DFT results

We ran DFT-LDA on sphalerite-structure GaN:(Li,Si) with 8.33 at.% Li and 16.7 at.% Si relative to all cations (no applied stress, one SQS realization with cell contents Ga36Si8Li4N48) (remark: not checked against measurements) and found that its a lattice parameter is 4.402 Å.

When N-on-O substitution near the SiO2/polar Al0.25Ga0.75N interfaces (2.1 Å into the amorphous SiO2 from interface 2, the N face, (000-1), of Al0.25Ga0.75N against SiO2, at a site bonded to 1 Ga + 1 Si, Fermi level at the VBM of Al0.25Ga0.75N, against N2 molecules and O2 molecules) is calculated with HSE (remark: one site in one model; not checked against measurements), the formation energy of the defect with charge q = +2 is 2.56 eV, the formation energy of the defect with charge q = +1 is 3.41 eV, the formation energy of the defect with charge q = 0 is 5.06 eV and the formation energy of the defect with charge q = -1 is 7.25 eV.

We ran r2SCAN on r2SCAN+rVV10 geometries on a Sn atom (bonded to 4 O, and to Cu of the surface) of intact adsorbed Sn(OMe)4 on clean Cu(111) (areal coverage of 1.14 per square nanometer) (remark: partly dissociated, with a bond stretched by over 18%) and found that its ground-state partial charge on Sn from Bader analysis is 1.71 e, its q_Bader(Sn) with the core hole (hole charge included) is 1.88 e and its adsorbate's uptake of Bader electrons in response to core ionisation (overstates the charge transfer) is 0.77.

When a Zn atom (neighbours O at 1.92, 1.92 and 2.03 Å; H at 1.70 Å; nearest metal Ga at 2.96 Å; 1.7 Å from the defect) at an O vacancy holding one H (charge -1; as H on metal; the missing O was bonded to 2 In and 2 Zn; nearest metals Zn at 1.8 Å, Zn at 1.9 Å, In at 2.4 Å, In at 3.1 Å and Zn at 3.5 Å) in amorphous In-Ga-Zn oxide (In:Ga:Zn = 2:1:3) is calculated with r2SCAN ΔSCF (remark: not checked against measurements; a learned potential made the glass; the structure isn't a minimum in HSE06; it may ionize in a larger cell; metals trap two of the electrons, and in HSE06 such forms are almost never as stable as charge +1; without the cell's charged background, about 0.2 eV higher per unit of positive charge), the ΔE_B(Zn 2p) with respect to the pristine-film Zn average is 0.34 eV.

When the reaction Cu(iPr-amd)* → Cu* + iPr-amd* on Al/Cu-terminated η2-CuAl(001) (axes b < c < a) (iPr-amd: N,N'-diisopropylacetamidinate) is calculated with harmonic transition-state theory on optB88-vdW//rev-vdW-DF2 (remark: the same calculation in rev-vdW-DF2 missed its lab check on barriers), the lg(k_fwd/s⁻¹) at 200 °C is 4.7, the lg(k_fwd/s⁻¹) at 300 °C is 6.0, the lg(k_fwd/s⁻¹) at 400 °C is 7.0, the common logarithm of the rate constant of the back reaction in s⁻¹ per site, at 300 °C and unit coverages is 3.4 and the base-10 logarithm of the reactive sticking coefficient at 300 °C is 0.0.

When the reaction NH2N(CH3)2(g) → NH2* + N(CH3)2* (dissociative adsorption; NH2 goes to the In rest atom and N(CH3)2 to the In adatom) at an adatom and the nearest rest atom (bare In and bare In) on clean InN(0001)-2×2 with In adatoms (1.30 nm² cell) is calculated with transition-state theory on r2SCAN+rVV10 (remark: this method missed its lab check on barriers; its electronic state is in doubt; the surface has already gained unpaired spins), the common logarithm of the rate constant in s⁻¹ for the adsorbed reactant to cross the barrier at 400 °C is 7.9, the common logarithm of the rate constant in s⁻¹ for the adsorbed reactant to cross the barrier at 550 °C is 9.0 and the common logarithm of the rate constant in s⁻¹ for the adsorbed reactant to cross the barrier at 700 °C is 9.7.

When the vacancy-P pair (V_Si–P_Si) in 4H-silicon carbide (space group P6_3mc) (4H polytype, charge -2, C1 but nearly Cs symmetry, local vibrational mode: the 3rd highest of 3 found about its light atoms, mostly of atoms other than the defect's P, in a phonon gap) is calculated with r²SCAN, the mode KE fraction on one C (1.86 Å from defect P) is 0.57, the mode KE fraction on one C (1.84 Å from defect P) is 0.07 and the mode kinetic energy fraction on the defect P is 0.06.

When a Ga atom (bonded to 4 O; 1.79 Å from the defect) at an O vacancy (charge +2; the missing O was bonded to 1 In and 3 Ga; nearest metals Ga at 1.8 Å, Ga at 2.3 Å, In at 2.8 Å, Ga at 3.2 Å and Ga at 3.5 Å) in amorphous InGaO_x (In/Ga = 1/2) is calculated with HSE06 on r2SCAN geometries (remark: such values missed their lab check; a learned potential made the glass), the ⁷¹Ga quadrupolar coupling constant C_Q is 17.6 MHz.

We ran r²SCAN on interstitial hydrogen at the 30° Shockley partial with an cadmium core in cubic cadmium telluride (CdTe) (space group F-43m) (Burgers vector 1/6⟨112⟩, line along ⟨110⟩, glide plane (111), core structure: glide set, unreconstructed, one defect per 18.5 Å of line) and found that its shortest interatomic distance to H at the core in charge state -1 is 1.83 Å, its Löwdin Q(H), core site, charge state -1 is -0.62 e, its core-centre distance of the minimum-energy site, charge -1 is 0.1 Å and its percentage excess in Voronoi volume, in the pristine core, at its preferred site in charge state -1 is 5.6 %.

When HfO2:Ho (Pca2₁, 6.25% cation-site substitution, 1.56% of O sites vacant for charge balance) (mechanically free, single Hf30Ho2O63 SQS, monodomain, long axis as 1, polarization as 3, sign of P taken from the fluorite reference) is calculated with r2SCAN+rVV10 (remark: not checked against measurements), the elastic stiffness coefficient c44 (Voigt notation) is 92 GPa, the elastic stiffness coefficient c55 (Voigt notation) is 87 GPa and the elastic stiffness coefficient c66 (Voigt notation) is 126 GPa.

When the Sr-Al pair (Sr_La–Al_La) in hexagonal lanthanum oxide (space group P-3m1) (charge state -1) is calculated with r²SCAN, the avg. Bader charge (3 O sites, 4.3 Å from defect center) is -1.42 e, the net atomic charge from Bader analysis for one O atom 4.8 Å from the center of the defect is -1.37 e, the net atomic charge from Bader analysis for one O atom 5.3 Å from the center of the defect is -1.41 e and the net atomic charge from Bader analysis for one La atom 5.8 Å from the center of the defect is 2.08 e.

When a W atom occupying a Hf lattice site (W_Hf) in orthorhombic hafnium oxide (HfO2) (space group Pca2_1) (-3 charge state, S = 1/2, symmetry close to C1) is calculated with DD-PBE0 on HSE06 geometries (remark: the electron may be partly the host's own), the total net spin on hafnium atoms is -0.01 electrons, the total net spin on oxygen atoms is 0.18 electrons and the total net spin on tungsten atoms is 0.83 electrons.